Crystal & Symmetry & System & Functional & Remark & Result \\
\hline
C & Fd-3m & in shear on (110) along [001], other stresses relaxed & r2SCAN & - & shear component of the Cauchy stress at an imposed shear strain of 1.4% 8.26 GPa; shear component of the Cauchy stress at an imposed shear strain of 3.5% 20.6 GPa; shear component of the Cauchy stress at an imposed shear strain of 7% 40.5 GPa; shear component of the Cauchy stress at an imposed shear strain of 10.5% 59.2 GPa; shear component of the Cauchy stress at an imposed shear strain of 14% 75.6 GPa; shear component of the Cauchy stress at an imposed shear strain of 17.5% 87.5 GPa \\
reaction cyclo[CH2CHCHCHCHCH]* → C6H6* + H* on Al-terminated Al3Ti(110) & - & - & RPBE//rev-vdW-DF2 & - & barrier height from the adsorbed reactant to the transition state 0.87 eV \\
organosilicate glass (SiCOH) in porous form (methyl:Si = 2:3, cell formula Si$_{27}$C$_{18}$O$_{45}$H$_{54}$) & - & one NH3 molecule, at one cell's bottleneck, centred 1.75 Å from the nearest atom of the undisturbed glass, closest contact H to H 2.25 Å & r2SCAN on r2SCAN+rVV10 geometries & not checked against measurements; the glass is a bond-switching model; one of the path's saddles is unconfirmed, so the barrier may be too low & E$_{a}$ for permeation (highest transition state on the easiest route through the glass vs. the free gas) -0.02 eV; diffusion activation energy E$_{D}$ (maximum along the most favourable pathway through the glass, measured from the most stable site) 0.18 eV \\
MoO$_{2}$Br* dissociation to MoO$_{2}$* + Br* at the (111) surface of molybdenum & - & - & r2SCAN+rVV10//rev-vdW-DF2 & the same calculation in rev-vdW-DF2 missed its lab check & barrier height from the adsorbed reactant to the transition state 0.26 eV \\
(La, Ta) co-doped monoclinic Hf$_{0.5}$Zr$_{0.5}$O$_{2}$ (P21/c) with 6.25% La and 6.25% Ta on the cation sites & - & clamped to the polar phase's (001) plane at -2% biaxial strain, in its own lowest orientation, one quasi-random Hf14Zr14La2Ta2O64 cell & r2SCAN+rVV10 & - & effective coordination number around La 6.5; mean bond length around La 2.329 angstrom; effective coordination number around Hf 6.5; mean bond length around Hf 2.109 angstrom; effective coordination number around Zr 6.6; mean bond length around Zr 2.123 angstrom \\
hexagonal La2O3 & P-3m1 & vacancy of O next to a vacancy of O, charge +1, spin 1/2, on the O site with 6 La at a mean 2.73 Å and the O site with 4 La at a mean 2.39 Å, about Cs symmetry, nucleus: La with 6 O at 2.32 to 2.76 Å, 6.82 Å from the atom with the most spin, mean of 2 alike & DD-PBE0 on HSE06 geometries & - & N↑ − N↓ in the atom's Voronoi cell 0.084 electrons \\
ZrAl & Cmcm & antisite disorder, long-range order parameter 0.75, where 1 is ordered and 0 random, atoms at rest, averaged over directions & PBEsol + Kubo-Greenwood & not checked against measurements; a cell changed shape, which a film might not allow & residual resistivity ρ$_{0}$ 162 uOhm cm \\
clean Si(001)-(2×1) & - & reaction BH3(g) → BH2* + H* (dissociative adsorption) at neighbouring atoms of two dimers in one row (bare Si and bare Si), 2.36 nm² cell & r2SCAN+rVV10 & this method missed its lab check on barriers; a higher saddle may lie on the way; the path was followed in a higher electronic state; the saddle covers only a later part of the step & activation barrier relative to the adsorbed state 0.80 eV; ΔE‡ measured from the infinitely separated reactants -1.39 eV; reverse barrier height E$_{b}$,rev 0.67 eV \\
melt-quenched amorphous InGaZnO$_{4}$ (quench rate 3 K/ps) & - & Ga atom (bonded to 4 O; 1.85 Å from the defect) at an O vacancy (charge +2; the missing O was bonded to 2 Ga and 1 Zn; nearest metals Ga at 1.9 Å, Zn at 1.9 Å, Ga at 2.0 Å, Zn at 3.2 Å and Zn at 3.3 Å) & LAK on r2SCAN geometries & such values missed their lab check; a learned potential made the glass; the sign means little, as η is near 1 & gallium-71 quadrupolar coupling C_Q 14.9 MHz \\
rutile-phase TiO$_{2}$ containing 2 Sc and 2 Ta in place of Ti atoms per 8 formula units & - & lowest arrangement found, stress-free, space group Imma & r2SCAN+rVV10 & not checked against measurements & O-projected weight of the valence band edge 0.99; CBM Ti fraction 0.80; CBM Ta fraction 0.12; CBM O fraction 0.05 \\
tetragonal (P42/nmc) ZrO$_{2}$ doped with 12.5 cation% Ge clustered on neighboring cation sites & - & stress-free, Zr28Ge4O64 cell & LDA & not checked against measurements & theoretical band-gap energy (counting any defect levels) 3.63 eV \\
HfO$_{2}$:Sr (Pca2₁, 3.12% cation-site substitution, 1.56% of O sites vacant for charge balance) & - & stress-free, one quasi-random Hf31SrO63 cell, lowest unconstrained path found for polarization reversal in 32 formula units & LDA & not checked against measurements & barrier height for polarization switching 54.6 meV per formula unit \\
a-InGaZnO (In:Ga:Zn = 1:1:2) with one O atom replaced by N & - & charge 0, with N bonded to Zn at 2.03 Å, Zn at 2.10 Å, In at 2.22 Å, In at 2.27 Å & r2SCAN & a learned potential made the glass & Bader effective charge of that N -1.18 e \\
*Al(C$_{2}$H$_{5}$)$_{2}$(CH$_{3}$O) → *Al(C$_{2}$H$_{5}$)$_{2}$ + *CH$_{3}$O on the Al-terminated (110) facet of Al$_{3}$Ta & - & - & rev-vdW-DF2 & - & r(Al···O) of the scissile bond in the transition structure 2.61 angstrom; modulus of the imaginary harmonic frequency of the transition structure on a rigid slab 39 1/cm; Q$_{ads}$^TS (Bader, net) -1.02 e; E$_{ZPE}$(TS) − E$_{ZPE}$(IS) -0.03 eV \\
gaseous CClBr2 & - & name: dibromochloromethyl radical & ωB97M-V without VV10//ωB97X-D3(BJ) & - & magnitude of the dipole moment 0.20 D \\
ZnO & - & complex of a nitrogen substitutional on oxygen and a zinc vacancy defect (N$_\text{O}$–Vac$_\text{Zn}$), charge +1, spin 1, about C1 symmetry, nucleus: N with 1 O at 1.24 Å and 3 Zn at 2.14 to 2.19 Å, part of the defect and with the most spin & r2SCAN on HSE06 geometries & in a test radical the isotropic part was over 25% off the all-electron value & ¹⁴N isotropic hyperfine coupling constant 23.4 MHz; axial part b of the ¹⁴N hyperfine interaction (A∥ = a$_{iso}$ + 2b) -11.9 MHz \\
reaction Ru(EtCp)(dmpd)* → Ru(EtCp)* + dmpd* on Ru(0001) precovered with 10.1 H per nm² & - & 1.59 nm² cell, dmpd: 2,4-dimethylpentadienyl & RPBE//rev-vdW-DF2 & the search may have missed a lower arrangement of the layer; only an estimate, as no saddle converged; further bonds break past the saddle; the reactant is unbound in this method, so this means little & barrier height from the adsorbed reactant to the transition state 1.26 eV \\
the gas-phase dissociation Cu(OH)(Me-amd) → Cu(Me-amd) + OH & - & Me-amd: N,N'-dimethylacetamidinato & r2SCAN-D4//ωB97X-D3(BJ) & not checked against measurements & ΔE$_{diss}$(0 K) 3.59 eV \\
polar orthorhombic (Pca21) ZrO2 with Al on 6.25% of the cation sites and compensating vacancies on 1.56% of the O sites & - & clamped to the polar phase's (111) plane at 0% biaxial strain, in its own lowest orientation, one quasi-random Zr30Al2O63 cell & HSE06 on r2SCAN+rVV10 geometries & not checked against measurements & energy relative to the polar orthorhombic Pca2_1 film 0.0 meV per formula unit \\
Ti-site co-substituted SrTiO$_{3}$ perovskite (1 Al + 1 Ta, 8-f.u. cell) & - & lowest arrangement found, stress-free, space group Pm, pseudocubic axes a ≤ b ≤ c & LDA & the same calculation in PBEsol on the r2SCAN+rVV10 structure missed its lab check & optical relative permittivity parallel to a 5.75; ε^∞_bb 5.75; clamped-ion dielectric constant in the c direction 5.88 \\
bare MgO(100) & - & etch step CH3Cl(g) → CH3 (on 1 O) + Cl (on 1 Mg) (CH3Cl breaking its C-Cl bond), 1.41 nm² cell & r2SCAN+rVV10 & - & scissile Cl–C bond length in the transition structure 2.48 angstrom; lower bound on the magnitude of the TS imaginary frequency 416 1/cm \\
pristine TiN(100) & - & Hf atom (bonded to 4 F, and to N of the surface) of intact adsorbed HfF4, coverage 0.86 per nm² & r2SCAN ΔSCF on r2SCAN+rVV10 geometries & not checked against measurements; less sure for a transition metal in a compound & Hf 4f7/2 BE shift from Hf with 4 bonded F neighbors in HfF$_{4}$ vapor (WF of the adsorbate-free surface added) -5.94 eV; initial-state Hf 4f7/2 CLS vs Hf bonded to 4 F in HfF$_{4}$(g), after adding Φ of the adsorbate-free surface -1.60 eV; Hf 4f7/2 binding-energy shift due to final-state effects, relative to hafnium bonded to 4 fluorine atoms in gaseous HfF$_{4}$, after adding the work function of the surface without adsorbates -4.34 eV \\
amorphous-phase SiO$_{2}$, θ(F) = 4.1 nm⁻² & - & ligand transfer F* + BCl3 → Cl* + BFCl2, which hands Cl to a top Si atom (originally bonded to 3 O and 1 F), 1.45 nm² cell & r2SCAN+rVV10 & one patch of a glass that a learned potential made & d_Cl-Si (new bond, product) 2.01 angstrom \\
CHOH* dissociation into CH* and OH* on Ir(211) & - & - & harmonic transition-state theory on RPBE//rev-vdW-DF2 & - & decadic logarithm of the forward rate coefficient in s⁻¹ at 200 °C 1.5; decadic logarithm of the forward rate coefficient in s⁻¹ at 300 °C 3.4; decadic logarithm of the forward rate coefficient in s⁻¹ at 400 °C 4.8; log10 of the site-normalized backward rate constant in s⁻¹ at unit coverages, 300 °C -1.7 \\
isolated neutral Mn–Ag atom pair & - & lowest electronic state found, relative to the separate atoms & scalar-relativistic ωB97M-V & not checked against measurements & V(r = 0.6 Å) 1026.3 eV; V(r = 0.7 Å) 566.8 eV; V(r = 0.8 Å) 331.1 eV; V(r = 0.9 Å) 202.9 eV; V(r = 1 Å) 128.5 eV; V(r = 1.1 Å) 83.60 eV \\
pristine GaAs(110) surface & - & 1.35 nm² cell & HSE06//r2SCAN+rVV10 & - & VBM position of the slab on the absolute vacuum scale -5.33 eV; CBM of the slab vs. vacuum -3.91 eV \\
a free-standing (100) film of 6 cation layers cut from non-polar orthorhombic (Pbcn) HfO2 & - & indexed on a 4.9 × 5.7 × 5.2 Å cell, with 2 H2O taken up on each face per 30 Å² cell & r2SCAN+rVV10 & the same calculation in HSE06 missed its lab check; sensitive to the arrangement of H; the k-mesh can miss a band edge & E$_{vac}$ − E$_{VBM}$(bulk) averaged over both surfaces 7.56 eV \\
C-type Sc$_{2}$O$_{3}$ & - & magnesium substitutional on scandium (Mg$_\text{Sc}$), on the 24d site with 6 O neighbours at a mean 2.12 Å & DD-RSH-CAM & a further charge may be stable; this method missed its lab check & maximum stable charge state 3 e; minimum stable charge state -1 e \\
O monovacancy close to the am-SiO$_{2}$/beta-Ga$_{2}$O$_{3}$($\bar{2}$01) heterointerface & - & 1.0 Å into the β-Ga2O3 from interface 1, total charge 0, reaction: the O vacancy + H2 → 2 H on its cations & RPBE & one path at one site in one model; not checked against measurements & E$_{a}$,fwd 1.79 eV; back-reaction barrier, E$_{b}$,rev 1.49 eV; energy of the final state relative to the initial state 0.30 eV \\
Al(CH3)3 adsorbed on Al-terminated θ-CuAl2(001) precovered with 1.6 hfac per nm² & - & 1.83 nm² cell, hfac: hexafluoroacetylacetonate & rev-vdW-DF2 & the surface itself rearranges & shortest bond from adsorbate Al to surface Al 2.71 angstrom; smallest bond length between C of the adsorbate and Al of the surface 2.20 angstrom; maximum Al–C bond distance in the adsorbate 2.18 angstrom \\
the gas-phase dissociative electron attachment e⁻ + ClNO2 → ClNO⁻ (as loosely held pieces) + O & - & - & CCSD(T)//ωB97X-D3(BJ) & not checked against measurements & thermochemical threshold at 0 K 0.74 eV \\
vapor-phase elimination of atomic Br from SiHClBr to give SiHCl & - & - & B2GP-PLYP-D3(BJ)//ωB97X-D3(BJ) & not checked against measurements & ΔE$_{diss}$(0 K) 2.69 eV \\